ωB97M-V//ωB97X-D3(BJ) (ωB97X-V for some structures) predicts that the gas-phase ligand exchange Ru(Me-amd)2(CO)2 + AlCl3 → Ru(Me-amd)Cl(CO)2 + Al(Me-amd)Cl2 (Me-amd: N,N'-dimethylacetamidinate) (remark: not checked against measurements) has a reaction enthalpy ΔHr (298 K) of -39.6 kJ/mol, a ΔG of reaction at 100 °C and 1 bar of -47.7 kJ/mol, a ΔG of reaction at 200 °C and 1 bar of -50.2 kJ/mol, a ΔG of reaction at 300 °C and 1 bar of -52.8 kJ/mol and a ΔG of reaction at 400 °C and 1 bar of -55.4 kJ/mol.
r²SCAN+rVV10 predicts that the reaction O(surface) + F2(g) → 2 F(surface) + 1/2 O2(g) on initially bare tetragonal SrTiO3(001), SrO-ended, after replacing 0.8 O per nm² by 2 F each (1.21 nm² cell) (remark: not checked against measurements) has a mean reaction energy between zero coverage and this coverage of -5.88 eV.
RPBE on r²SCAN geometries predicts that vacancy-mediated osmium diffusion in TiC in Fm-3m, #225 (substituting for C, as a complex with a vacant C site) (remark: not checked against measurements; an upper bound; activation energies built on it missed their lab check) has a migration barrier in all three dimensions of 1.68 eV and a highest saddle-point energy for solute jumps, relative to the most stable solute–vacancy pair of 0.81 eV.
HSE06 (partly with r²SCAN force constants) + T-matrix and Boltzmann transport gives a cadmium-for-silicon substitution (Cd_Si) in 4H-SiC (polytype 4H, Si h-site, defect charge +1, spin 2S = 3, no carrier-phonon scattering, orientational average) (remark: the same calculation in r2SCAN missed its lab check on dopants that give free carriers; the defect's scattering is probably a little low; leaves out scattering by the defect's spin or reorientation; rough, as it's largely extrapolated to long waves; from a small supercell, whose images affect the defect strongly) a phonon thermal conductivity at room temperature and a defect density of 1 × 10²¹ cm⁻³ of 50.4 W/(m·K).
r2SCAN gives a Ga atom (bonded to 4 O; 3.03 Å from the defect) at interstitial H (charge +1; as a hydroxyl; nearest metals Ga at 2.4 Å, Zn at 2.5 Å, Ga at 2.6 Å, Ga at 3.0 Å and Ga at 3.1 Å) in gallium zinc oxide (amorphous, 2 Ga per 1 Zn) (remark: such values missed their lab check; a learned potential made the glass; the sign means little, as η is near 1) a ⁷¹Ga quadrupole coupling C_Q (eQV_zz/h) of 12.5 MHz and an EFG tensor asymmetry of 0.95.
r2SCAN predicts that In2O3 in the Ia-3 structure with 1.56% substitution of In by Ge (4.8×10²⁰ cm⁻³) (q = 0 dopants repeated periodically, site bonded to 6 O, r2SCAN lattice constants of the undoped host, site point group -3) (remark: not checked against measurements; another form is close in energy, and other methods may prefer it) has an avg. NN bond length at the Ge atom of 1.958 Å, an off-centre displacement of germanium of 0.00 Å, a mean NN distance dNN of the replaced atom (undoped host) of 2.183 Å, an average linear lattice strain if the cell were allowed to relax of -0.085 %, a (Δa/a)/N_dopant of -1.79 Å³ and a calculated bandgap variation arising from impurity-induced lattice strain alone of 0.015 eV.
RPBE//rev-vdW-DF2 gives the reaction CH3CH2I* → CH2CH2I* + H* on Mo(110) precovered with 10.7 O per nm² (1.12 nm² cell) (remark: the layer has a lower arrangement that the search missed; the barrier may be too high, as the path starts above the reactants' lowest state; the layer rearranges into a higher form than its reference, and a lower one may exist; the clean surface's value is doubtful; further bonds break past the saddle) a change in apparent activation energy relative to the clean surface, both measured from the gas phase of 1.68 eV.
ωB97M-V/SMD//B3LYP-D4 gives the second intermediate in the aqueous cleavage of the Si-N bond of Si(NH2)F2-N(SiH3)2 (a cluster model of silicon nitride) by H2F3⁻ (3 further explicit waters, etchant at 1 mol/L, associative path; at this point: adduct) a Wiberg bond index of the Si–N bond to the leaving group of 0.77, an IAO partial charge of the central Si of 1.95 e and an IAO charge q(N) of the leaving atom of -1.32 e.
PBEsol ΔSCF on r²SCAN+rVV10 geometries predicts that an O atom (bonded to N of the surface) of reacted O3 (split into H2NO (with NH2 from the slab, with no bond to the surface) and O2 (on Ga)) on GaN(10-10) slab with each top Ga terminated by a single NH2 and each top N by a single H (adsorbate coverage of 1.01 per nm²) (remark: not checked against measurements; other products may be lower; less sure, as electrons probably drifted into a level that the hole pulls down) has a ΔBE(O 1s) vs. O bonded to O in O3(g) of -4.99 eV.
ωB97M-V//ωB97X-D3(BJ) gives the gas-phase silylation MoH2(EtCp)2 + SiH4 → MoH2(EtCp)(SiH3) + EtCpH (EtCpH: 1-ethylcyclopentadiene) (remark: not checked against measurements; the saddle lies below the separated products; part of the path wasn't followed, so the barrier may be higher) a singlet TS enthalpy relative to isolated reactants (T = 298 K) of 174.0 kJ/mol.
r²SCAN on HSE06 geometries predicts that the nitrogen–titanium complex (N_O–Ti_Hf) in monoclinic HfO2 in P21/c, #14 (charge 0, spin 1/2, on the O site with 3 Hf at a mean 2.08 Å, about C1 symmetry, nucleus: O with 3 Hf at 2.13 to 2.22 Å and 1 Ti at 2.29 Å, 2.89 Å from the atom with the most spin) (remark: this charge is never the stable one; in a test radical the isotropic part was over 25% off the all-electron value) has an isotropic hyperfine interaction with the oxygen-17 nucleus of -8.76 MHz and a ¹⁷O anisotropic hfi parameter (A∥ − a)/2 of -3.38 MHz.
HSE06 ΔSCF on r²SCAN geometries predicts that an In atom (with a share of the trapped electrons; neighbours O at 2.12, 2.16, 2.24 and 2.29 Å; nearest metal In at 3.07 Å; 1.69 Å from the defect) at an O vacancy (charge 0; the missing O was bonded to 4 In; nearest metals In at 1.7 Å, In at 1.9 Å, In at 2.3 Å, In at 2.4 Å and Ga at 3.5 Å) in indium gallium oxide (amorphous, 2 In per 1 Ga) (remark: not checked against measurements; a learned potential made the glass; it may ionize in a larger cell) has an In 3d binding energy relative to the average for indium in the defect-free film of -0.17 eV.
HSE06 on r²SCAN geometries gives a Ga atom (bonded to 5 O; 3.10 Å from the defect) at interstitial H (charge +1; as a hydroxyl; nearest metals Ga at 2.3 Å, In at 2.7 Å, Ga at 3.1 Å, In at 3.3 Å and Ga at 3.3 Å) in indium gallium oxide (amorphous, 1 In per 2 Ga) (remark: such values missed their lab check; a learned potential made the glass) a ⁷¹Ga quadrupole coupling C_Q (eQV_zz/h) of -22.4 MHz.
r²SCAN+rVV10 gives polar orthorhombic (Pca21) HfO2 with Sc on 6.25% of the cation sites and compensating vacancies on 1.56% of the O sites ((111) film at +2% biaxial strain, one quasi-random Hf30Sc2O63 cell, uniform polarization reversal with the polar and spacer layers swapping roles) a mean anion displacement relative to the cations of 0.493 Å and an effective anion charge averaged over the switching path of -1.93 e.
HSE06 gives an O vacancy near the interface of amorphous ZrO2 on amorphous SiO2 (0.6 Å into the amorphous ZrO2 from interface 2, at a site bonded to 1 Si + 2 Zr) (remark: one site in one model) a total spin moment in charge state 0 of 0.00 μ_B and a shortest Si-Zr distance across the vacancy in charge state 0 of 3.13 Å.
HSE06 predicts that the magnesium–yttrium complex (Mg_Zr–Y_Zr) in monoclinic ZrO2 (charge 0, spin 1/2, about C1 symmetry, nucleus: O with 3 Zr at 2.06 to 2.16 Å, 3.33 Å from the atom with the most spin) has a net p-electron spin within the atom's projector augmented-wave sphere of 0.056 electrons.
ωB97X-D3(BJ) predicts that the gas-phase protolysis RuO(NH2)2F2 + NH3 → RuO(NH2)3F + HF has a newly formed Ru–N bond distance in product 1 of 1.88 Å, a MBO of the newly formed Ru–N bond in product 1 of 1.07, a Hirshfeld stockholder charge on the first product's ruthenium atom of 0.82 e, a d(H–F) of the new bond in the second product of 0.93 Å and a H–F Mayer bond order in the second product (new bond) of 0.97.
optB88-vdW//rev-vdW-DF2 gives the reaction CH2CHCH2* → CH2CHCH* + H* on Ni-terminated δ-Ni2Si(100) (axes b < a < c) precovered with 11.5 Si per nm² (periodic surface cell of 1.05 square nanometres) (remark: the same calculation in rev-vdW-DF2 missed its lab check on clean surfaces' barriers; the barrier may be too high, as the path starts above the reactants' lowest state; the surface itself rearranges) a change in apparent activation energy relative to the clean surface, both measured from the gas phase of -0.14 eV.
ωB97M-V/SMD//B3LYP-D4 with no outer waters gives the aqueous half-reaction [TiO2Cl(OH)]²⁻ + H2O + H⁺ + e⁻ ⇌ [TiCl(OH)4]²⁻ (remark: this method missed its lab check; the method's mean absolute error on like measurements is 0.49 V) a standard reduction potential vs. SHE of -0.06 V.
PW6B95-D3(BJ)//ωB97X-D3(BJ) gives the pre-reactive complex for the protonolysis reaction Ta(CH3O)I4 + CH3OH → Ta(CH3O)2I3 + HI in the gas phase (multiplicity = 1) (remark: not checked against measurements) an enthalpy change from the free reactants at 298 K of -83.8 kJ/mol.
r²SCAN-D4/SMD//B3LYP-D4 predicts that the aqueous cleavage of the Ge-Si bond of Ge(OH)-Si at a corner of a ten-atom cage cut from silicon and capped with H, as on a (111) face, with Si elsewhere (a cluster model of SiGe) by HF2⁻ (extra explicit H2O: 3, etchant: 1 mol/L, pathway: direct, no adduct) (remark: this method missed its lab check) has a free energy of the pre-reaction complex with respect to the isolated reactants at 25 °C of 15.3 kJ/mol, a ΔG‡ relative to separated reactants (Ge–F forming, Ge–Si breaking, 2 H transfers, 25 °C) of 134.5 kJ/mol and a ΔGPC relative to isolated reactants (T = 25 °C) of 23.3 kJ/mol.
G0W0@ωB97X-D3(BJ)//ωB97X-D3(BJ) predicts that gaseous MePO3H2 (name: methylphosphonic acid) has an EB of occupied level 7 (numbered from the HOMO, degenerate levels grouped) of 15.6 eV, an EB of occupied level 8 (numbered from the HOMO, degenerate levels grouped) of 16.0 eV, an EB of occupied level 9 (numbered from the HOMO, degenerate levels grouped) of 16.6 eV and an EB of occupied level 10 (numbered from the HOMO, degenerate levels grouped) of 18.8 eV.
r2SCAN gives a Ga atom (bonded to 4 O; 3.94 Å from the defect) at an O vacancy (charge 0; the missing O was bonded to 1 Ga and 2 Zn; nearest metals Zn at 1.5 Å, Ga at 1.7 Å, Zn at 1.9 Å, Ga at 3.2 Å and In at 3.6 Å) in amorphous In-Ga-Zn-O (In:Ga:Zn = 1:4:1) (remark: such values missed their lab check; a learned potential made the glass; includes a lasting rearrangement of the glass) a ⁷¹Ga quadrupole coupling C_Q (eQV_zz/h) of 17.5 MHz and an EFG tensor asymmetry of 0.16.
PBEsol (partly with r²SCAN force constants) + T-matrix predicts that a vanadium-for-germanium substitution in zinc blende Ge0.5Si0.5 in F-43m, #216 (ordered model, q = -1, spin moment 2 μB) (remark: not checked against measurements; leaves out scattering by the defect's spin or reorientation; from a small supercell, whose images affect the defect strongly; the real, disordered material conducts heat much less well) has a lowest resonance frequency in phonon scattering from the phase shifts, including broad resonances of 2.7 THz.